Simulation summary

Calculations on the Ca-Mg-Al compound Ca$_2$Mg$_{12}$Al$_7$ (P-3) with DFT-r2SCAN yield a shear modulus of 27.2 GPa, a modulus of elasticity in tension of 68.2 GPa, a transverse contraction ratio of 0.25, a D$_{calc}$ of 2.05 g/cm3, a hydrostatic bulk modulus of 43.9 GPa and an A$_U$ of 0.58.
With r2SCAN + SOC, we obtain for C$_2$H$_3$N$_3$S (P2$_1$/c) a valence-band spin splitting of 0.00 meV, a spin-splitting parameter α of the valence band of 0.00 eV Å, a spin splitting of the conduction band of 0.00 meV and a coefficient α of the linear-in-k spin splitting in the conduction band of 0.00 eV Å.